DFT results

| Formula | Case | Method | Remark | Result |
|---|---|---|---|---|
| an adlayer of atomic N on Mo/N-terminated β-Mo2N(001) | 1.08 nm² cell | RPBE//rev-vdW-DF2 | not checked against measurements | mean formation energy per adsorbate (16.7 per nm², against N2(g)) 0.10 eV |
| N(CH3)2 adlayer on the Si-terminated ZrSi2(021) surface (c < a < b) | 0.92 nm² cell | optB88-vdW//rev-vdW-DF2 | not checked against measurements; the surface itself rearranges; a forced packing, past saturation | mean formation energy per adsorbate (6.6 per nm², against CH4(g), NH3(g) and H2(g)) 1.74 eV |
| an adlayer of CH on Si-terminated NbSi2(10-12) | 1.53 nm² cell | RPBE//rev-vdW-DF2 | not checked against measurements | mean formation energy per adsorbate (0.7 per nm², against CH4(g) and H2(g)) 1.12 eV; mean formation energy per adsorbate (2.0 per nm², against CH4(g) and H2(g)) 1.16 eV; mean formation energy per adsorbate (3.9 per nm², against CH4(g) and H2(g)) 1.35 eV; mean formation energy per adsorbate (5.9 per nm², against CH4(g) and H2(g)) 1.47 eV |
| layer of adsorbed SiH on Si-terminated HfSi(210) (lattice parameters b < c < a) | 1.07 nm² cell | RPBE//rev-vdW-DF2 | not checked against measurements; lies above a mixture of thinner and denser layers in rev-vdW-DF2 | mean formation energy per adsorbate (5.6 per nm², against SiH4(g) and H2(g)) -0.08 eV |
| adsorbed NH on the (10-15) surface of ruthenium | 1.35 nm² cell | r2SCAN+rVV10//rev-vdW-DF2 | - | mean formation energy per adsorbate (0.7 per nm², against NH3(g) and H2(g)) -0.70 eV; mean formation energy per adsorbate (3.0 per nm², against NH3(g) and H2(g)) -0.68 eV; mean formation energy per adsorbate (5.9 per nm², against NH3(g) and H2(g)) -0.54 eV; mean formation energy per adsorbate (8.9 per nm², against NH3(g) and H2(g)) -0.35 eV; mean formation energy per adsorbate (11.8 per nm², against NH3(g) and H2(g)) -0.14 eV; mean formation energy per adsorbate (14.8 per nm², against NH3(g) and H2(g)) 0.09 eV |
| adlayer of atomic Br on Al-terminated γ-TiAl(110) | 1.37 nm² cell | rev-vdW-DF2 | not checked against measurements | mean formation energy per adsorbate (0.7 per nm², against Br2(g)) -1.88 eV; mean formation energy per adsorbate (2.9 per nm², against Br2(g)) -1.89 eV |
| an adlayer of CH3C on Al-terminated Al3Ti(110) | 1.4 nm² cell | optB88-vdW//rev-vdW-DF2 | not checked against measurements; the surface itself rearranges | mean formation energy per adsorbate (5.7 per nm², against CH4(g) and H2(g)) 2.01 eV; mean formation energy per adsorbate (7.1 per nm², against CH4(g) and H2(g)) 2.09 eV |
| an adlayer of NH on Ir(211) | 1.09 nm² cell | RPBE//rev-vdW-DF2 | at best metastable in rev-vdW-DF2 | mean formation energy per adsorbate (12.8 per nm², against NH3(g) and H2(g)) 1.05 eV |
| P adatom layer on CoSi2(110) terminated by both Co and Si atoms | 1.21 nm² cell | RPBE//rev-vdW-DF2 | not checked against measurements; lies above a mixture of thinner and denser layers in rev-vdW-DF2 | mean formation energy per adsorbate (7.4 per nm², against PH3(g) and H2(g)) -0.46 eV |
| adsorption layer of SiH on the (021) facet of TiSi2 (C49 phase, silicon termination, cell edges a < c < b) | 1.36 nm² cell | r2SCAN+rVV10//rev-vdW-DF2 | not checked against measurements; the surface itself rearranges | mean formation energy per adsorbate (11.1 per nm², against SiH4(g) and H2(g)) -0.31 eV |
| an adlayer of CN on Co/Si-terminated CoSi(100) | 1.17 nm² cell | optB88-vdW//rev-vdW-DF2 | not checked against measurements; the surface itself rearranges; at best metastable in rev-vdW-DF2 | mean formation energy per adsorbate (12.8 per nm², against CH4(g), NH3(g) and H2(g)) 3.00 eV |
| C adatom layer on NiSi(111) terminated by both Ni and Si atoms | 1.16 nm² cell | RPBE//rev-vdW-DF2 | not checked against measurements | mean formation energy per adsorbate (0.9 per nm², against CH4(g) and H2(g)) 2.26 eV; mean formation energy per adsorbate (5.2 per nm², against CH4(g) and H2(g)) 2.28 eV |